Calculated properties

Task: estimate the DFT (PBEsol) result for the Ag3Te2(001) surface (P-42_1m) (5.1 Å thick film).
Answer: density of states within about 0.2 eV of the Fermi level 1.014 states/eV per atom

Task: estimate the PET-OMat-S (machine-learned potential) result for Pt2Al3 (P-3m1).
Answer: volume 16 Å³/atom

Q: What does r2SCAN+D3(BJ) give for ordered InSbTe0.5S2.5 (Cm)?
A: The density is 5.030 g/cm³, the mean distance to the nearest neighbour is 2.627 Å, the lattice constant a is 19.68 Å, the lattice constant b is 3.873 Å, the lattice constant c is 6.960 Å and the β of the conventional cell is 108.7 °.

Q: What does HSE06 hybrid DFT give for Nb2PdSi2 (P4/mbm)?
A: The calculated band gap is 0.0 eV.

Q: What does r2SCAN+rVV10 give for ScAgH4Cr2O10 (P-1)?
A: The calculated widest gap near the Fermi level is 1.590 eV and the calculated gap between filled and empty levels is 1.590 eV.

Task: estimate the r2SCAN+D3(BJ) result for an atomically thin sheet of SrCdAsI (R-3m) (2-layer-thick film).
Answer: cleavage energy 0.2 J/m2

Task: estimate the vdW-DF2 result for Mn substituting for Fe in FeNi2W (P4/mmm) (doped with 25% manganese).
Answer: density of states within about 0.4 eV of the Fermi level 0.810 states/eV per atom

Task: estimate the EV93 result for ordered In0.4Al0.6P0.6As0.4 (Imm2).
Answer: mean electron mass 0.24 m_e